PuCo2 (#227) was studied in PBEsol (remark: doubtful), where its formation enthalpy equals -0.29 eV/atom.
Within HSE06, NiPtSe2 (Pnnm) (remark: doubtful: it includes the strain energy of another functional's geometry) is found to have a formation enthalpy of -0.17 eV/atom.
Within MS0, Hf3Ru2Ni (#139) (ordering with I4/mmm symmetry, 56% of pairs unlike) (remark: doubtful: it includes the strain energy of another functional's geometry) is found to have a formation enthalpy of -0.69 eV/atom.
InGa3NAs3 (#156) was studied in PBEsol, where its formation enthalpy equals -0.04 eV/atom.
Within HSE06, Rb2KAu3Bi2 (#166) is found to have a formation enthalpy of -0.39 eV/atom.
UIrSi2 (#71) was studied in MS1 (remark: doubtful: it includes the strain energy of another functional's geometry), where its formation enthalpy equals -0.44 eV/atom.
Within r2SCAN, SrSc2InGe (#107) is found to have a formation enthalpy of -0.53 eV/atom.
CrPd5P (#123) was studied in LDA, where its formation enthalpy equals -0.29 eV/atom.
CrW3C2N2 (P3m1) was studied in OFR2 (remark: doubtful: it includes the strain energy of another functional's geometry), where its formation enthalpy equals -0.29 eV/atom.
AgGe2P3 (#44) was studied in MS2 (remark: doubtful: it includes the strain energy of another functional's geometry), where its formation enthalpy equals 0.04 eV/atom.
ScAgGa (#187) was studied in revTPSS, where its formation enthalpy equals -0.48 eV/atom.
Ru2Pd8Ga (#12) was studied in PBEsol, where its formation enthalpy equals -0.08 eV/atom.